Calculated properties

r²SCAN gives the (010) surface plane of K2PbO2 (potassium plumbite) in P-1 (Pb-terminated, with K beneath, from the bulk band edges) an electron affinity of 1.42 eV. r²SCAN gives Ca5In2N4(010) surface in Cmce (terminated by half a layer of Ca, with InN beneath) a surface energy of 1.09 J/m². HSE06 predicts that the (100) surface of CsSnSe3 in P-1 (ending in Se over CsSnSe, from the bulk band edges) has an ionization potential of 5.73 eV. r²SCAN predicts that the (100) surface of BiSc3S6 in P21/m (ending in S over Sc and S, from the bulk band edges) has an electron affinity of 3.95 eV. r2SCAN with HSE06 band edges gives interstitial Ta in M'-YTaO4 in P2/c a transition level above valence band (+5/+4) of 2.62 eV, a transition level below conduction band (+5/+4) of 3.06 eV, a transition level above valence band (+4/+3) of 2.96 eV, a transition level below conduction band (+4/+3) of 2.72 eV, a transition level above valence band (+3/+2) of 3.18 eV and a transition level below conduction band (+3/+2) of 2.49 eV. r²SCAN gives TiCr2(311) surface in Fd-3m (Cr-terminated, with Ti beneath) a work function of 4.01 eV. r2SCAN+rVV10 with HSE06 band edges gives the Mg_Y defect in Ba2YAlSe5 in P-1 an emission width at 300 K (electron capture at charge 0) of 0.49 eV. r²SCAN gives the (101) surface of TbMn4Al8 in I4/mmm (ending in half a plane of Al over Al and Mn2Al2 and, on the other side, ending in half a plane of Al over TbMn2Al2) a mean surface energy of 1.62 J/m² and a mean tensile surface stress averaged over directions of 0.2 N/m. r2SCAN+U gives a configurationally random alloy of LaTi0.5Sc0.5O3 in Pnma a mean nearest neighbour distances (Ti–O) of 2.06 Å and a mean nearest neighbour distances (Sc–O) of 2.10 Å. r²SCAN predicts that the (Ga_Al–Zn_Al) defect complex in alpha-alumina has a transition level above valence band (+1/0) of 0.25 eV and a transition level above valence band (0/-1) of 0.77 eV. r2SCAN with HSE06 band edges predicts that the N_O defect in MoO3 (molybdenum trioxide) in Pna2_1 (4a site (0.25, 0.27, 0.04), most favorable growth conditions for the defect) has a formation energy with Fermi level at valence band top (charge +3) of -1.21 eV, a formation energy with Fermi level at valence band top (charge +2) of 0.40 eV, a formation energy with Fermi level at valence band top (charge 0) of 4.49 eV and a formation energy with Fermi level at valence band top (charge -1) of 5.96 eV. r2SCAN+U gives Sr6YCr(BO3)6 in R-3 a nearest neighbours (B–O) of 1.36 Å, a nearest neighbours (Cr–O) of 2.00 Å, a nearest neighbours (Y–O) of 2.27 Å and a nearest neighbours (Sr–O) of 2.53 Å.